Simulation summary

| Compound | Symmetry | Case | experiment | Theory | Remark | Theoretical VBM–CBM gap [eV] |
|---|---|---|---|---|---|---|
| GeSb$_{2}$Se$_{4}$ | - | sheet, in-plane uniaxial ε = +2%, ⊥ shortest lattice translation, other dimensions kept constant | - | DFT-PBE | - | 0.00 |
| rutile GeO$_{2}$ | - | +0.75% (001) biaxial strain | unstrained GeO2 (rutile, P42/mnm): band gap 4.68 eV | GW (G₀W₀@PBEsol) | - | 3.01 |
| HgS | P3$_{1}$21, trigonal | under an applied pressure of 4 GPa | HgS (P3121) at ambient pressure: band gap 2.1 eV (red form) | optB88-vdW | - | 0.00 |
| GaAlPSb | Pmm2 | - | - | rVV10 | - | 0.17 |
| trigonal Se | P3$_{2}$21, trigonal | - | band gap 1.79 eV (hexagonal (grey, metallic), 300 K) | DFT-HSE06 | - | 1.08 |
| GaLi$_{4}$Se$_{8}$Y$_{3}$ | R3m, rhombohedral | - | - | DFT-PBE | - | 0.67 |
| BaO$_{6}$PbSrTi | F-43m, cubic | - | - | DFT-HSE06 | - | 3.19 |
| Au$_{2}$BiS$_{4}$Sb | Cc, monoclinic | uniaxially strained by +1.5% along [001] | - | DFT-PBE | doubtful: the cell may not be fully relaxed | 1.29 |